Simulation summary

Within ωB97X-D3(BJ), gaseous NbO⁻ (triplet, anion of: niobium monoxide) is found to have a distance between the niobium and oxygen atoms of 1.702 Å.
an intermediate of the gas-phase ligand exchange Nb(CH3O)5 + BH3 → NbH(CH3O)4 + BH2OCH3 (singlet, with both the old and the new bonds) was studied in ωB97X-D3(BJ), where its niobium–oxygen distance for the bond that the reaction cleaves equals 2.12 Å, its Mayer bond order for the niobium–oxygen bond that undergoes cleavage in the reaction equals 0.41, its boron–hydrogen distance for the bond that the reaction cleaves equals 1.28 Å, its Mayer bond order for the boron–hydrogen bond that undergoes cleavage in the reaction equals 0.65, its d(Nb–H) for the bond formed by the reaction equals 2.05 Å and its Mayer bond order of the Nb–H bond formed in the reaction equals 0.33.
gaseous Nb(O)Me⁻ (quartet, anion of: methyloxoniobium) was studied in ωB97X-D3(BJ) (remark: a ground state's spin is unsure), where its distance between the niobium and oxygen atoms equals 1.726 Å, its distance between the niobium and carbon atoms equals 2.271 Å and its C–Nb–O angle equals 123 deg.
gaseous Nb(OEt)4 (name: tetraethoxoniobium) was studied in ωB97X-D3(BJ), where its distance between the central Nb atom and a coordinating O atom equals 1.907 Å, its narrowest O–Nb–O angle equals 98 deg and its widest O–Nb–O angle equals 133 deg.
an NbOI2-type monolayer of NbOBr2 (at -2% strain along the metal-oxygen chain axis with the other axis held, relaxed from a polar start) was studied in r2SCAN+rVV10 (remark: not checked against measurements; it has no polar well), where its Nb-O distance (Nb with 6 neighbors) equals 1.90 Å, its shortest Nb–Br bond length for 6-coordinate Nb equals 2.59 Å and its longest Nb–Br contact around Nb in 6-fold coordination equals 2.69 Å.
the third transition state in the aqueous cleavage of the Nb-O bond of NbO(OH)2-ONbO(OH)2 (a cluster model of Nb2O5) by HF2⁻ (3 further explicit waters, etchant at 1 mol/L, a path on which the metal first binds the new group; at this point: H transfer) was studied in B3LYP-D4/C-PCM, where its distance between the central Nb and the leaving O equals 2.009 Å and its imag. freq. (abs. value) equals 477 cm⁻¹.
the transition structure for formation of Nb(CH3O)4Cl and SiH2ClOCH3 via gas-phase ligand exchange of Nb(CH3O)5 with SiH2Cl2 (reaction step 1 of 2 on the singlet potential energy surface) was studied in ωB97X-D3(BJ), where its niobium–oxygen distance for the bond that the reaction cleaves equals 1.98 Å, its Mayer bond order for the niobium–oxygen bond that undergoes cleavage in the reaction equals 0.71, its silicon–chlorine distance for the bond that the reaction cleaves equals 2.06 Å, its Mayer bond order for the silicon–chlorine bond that undergoes cleavage in the reaction equals 1.06, its d(Nb–Cl) for the bond formed by the reaction equals 3.30 Å and its Mayer bond order of the Nb–Cl bond formed in the reaction equals 0.14.
Within B3LYP-D4/C-PCM, the first transition state of Nb-O bond breaking in the aqueous etching of Nb2O5 by H3PO4 (modeled with the NbO(OH)2-ONbO(OH)2 cluster) (3 further explicit waters, etchant at 1 mol/L, a path on which the metal first binds the new group; at this point: Nb-O forms) is found to have a distance between the central Nb and the leaving O of 1.911 Å, an imag. freq. (abs. value) of 105 cm⁻¹, a bond-forming Nb–O distance of 2.693 Å and an entering group–reaction centre–leaving group angle of 75 deg.